At the r2SCAN+rVV10 level, TaCl5 on bare h-La2O3(0001) (adsorbed as the whole molecule, 0.83 per square nanometre) shows a substrate deformation energy E_def,sub of 1.41 eV, an adsorbate distortion energy of 1.25 eV, an interaction term of the adsorption energy, with adsorbate and surface in their deformed geometries of -6.08 eV, an Ec^nl contribution to E_ads of -0.61 eV, a ΔZPVE upon adsorption of 0.02 eV and a highest harmonic wavenumber of the adsorbate of 368 1/cm.
At the r2SCAN+rVV10 level, a (001) MgO/ZnO superlattice in the rock-salt structure (layers alternately 2 and 2 cation planes thick, unstressed cell, SG P4/nmm) (remark: not checked against measurements) shows an O weight at the valence band maximum (VBM) of 0.67, a Zn weight at the valence band maximum (VBM) of 0.33, a Zn character of the CBM of 0.48, an O character of the CBM of 0.44 and a Mg character of the CBM of 0.09.
According to r2SCAN, Al_Ga-O_i in β-gallium(III) oxide (C2/m) (charge +1, at a 6-fold site of Ga and a 3-fold site of O, C1 symmetry, atom: the defect's O, with 1 O and 1 Al as neighbours) has an on-site IFC along the stiffest principal axis (rest of the lattice fixed) of 44.1 eV/Å², a second-largest eigenvalue of the single-atom Hessian (all other atoms frozen) of 9.82 eV/Å² and an on-site IFC (softest axis, other atoms fixed) of 4.32 eV/Å².
At the r2SCAN level, an In atom (bonded to 6 O; to 5 O without the defect; 3.98 Å from the defect) at interstitial H (charge -1; as H on metal; nearest metals In at 1.9 Å, In at 2.3 Å, Ga at 3.0 Å, Ga at 3.1 Å and In at 3.2 Å) in amorphous oxide of In and Ga in the atomic ratio 2:1 (remark: such values missed their lab check, which had only other elements; a learned potential made the glass; usually not the lowest form at this charge; the sign means little, as η is near 1) shows a ¹¹⁵In C_Q of 120 MHz and an EFG tensor asymmetry of 0.98.
At the LAK on r2SCAN geometries level, a Zn atom (bonded to 4 O at 1.86 to 2.04 Å) in amorphous Ga-Zn oxide (Ga:Zn = 2:1) (defect-free, quenched sample 6) (remark: such values missed their lab check; a learned potential made the glass) shows a ⁶⁷Zn quadrupolar coupling constant C_Q of 23.6 MHz.
According to HSE06 on r2SCAN geometries, an O atom (neighbours Zn at 1.93 Å (which has 2 O), Zn at 1.95 Å (4 O), Zn at 1.98 Å (4 O), Zn at 2.04 Å (4 O); 2.88 Å from the defect) at an O vacancy holding one H (charge -1; as H on metal; the missing O was bonded to 1 Ga and 3 Zn; nearest metals Zn at 1.5 Å, Ga at 1.7 Å, Zn at 2.0 Å, Zn at 2.3 Å and Ga at 3.4 Å) in In-Ga-Zn oxide (amorphous, 1:3:6 metal atomic ratio) (remark: such values missed their lab check; a learned potential made the glass; metals trap two of the electrons, and in HSE06 such forms are almost never as stable as charge +1) has an electric quadrupole coupling constant C_Q of the O-17 nucleus of -2.67 MHz and an EFG tensor asymmetry of 0.61.
According to rev-vdW-DF2, subsurface H_i in Mo3Si(110) (Si termination) (adsorbate density 10.3 H nm⁻² (7/cell), lowest-energy subsurface position of the weakest-bound atom for depths down to 2.15 Å, remaining adsorbates on the surface) (remark: this method missed its lab check on pure metals) has an energy difference ΔE with respect to H at the surface adsorption site of 0.62 eV.
According to PBEsol on HSE06 geometries, Ba_Hf-Li_i in monoclinic hafnia (charge 0, spin 1/2, about C1 symmetry, nucleus: Ba with 8 O at 2.37 to 3.21 Å, part of the defect, 4.41 Å from the atom with the most spin) (remark: this charge is never the stable one; the isotropic part lacks core polarization) has an isotropic ¹³⁷Ba hyperfine coupling a of 45.2 MHz and an anisotropic ¹³⁷Ba hyperfine parameter b (A∥ = a + 2b) of 21.6 MHz.